Simulation summary

formula	symmetry	case	theory	result
RbLiZnS$_{2}$	I$\bar{4}$m2	-	HSE06	cell parameter a 5.664 Å; lattice parameter b 5.664 Å; cell length c 13.69 Å; crystallographic density D$_{x}$ 3.355 g/cm³; average nearest-neighbor distance 2.625 Å; average distance from S to its 4 nearest neighbors 2.399 Å
Hf$_{3}$Fe$_{8}$Sn	Cm	Cu$_{\mathrm{Fe}}$ center (site 2 of 4), 1 of 24 replaced	PBEsol	cell parameter a 8.410 Å; lattice parameter b 4.857 Å; cell length c 8.439 Å; average of the 6 shortest interatomic distances from the doping site 2.455 Å; ΔV/V (per-atom volumes) -0.051 %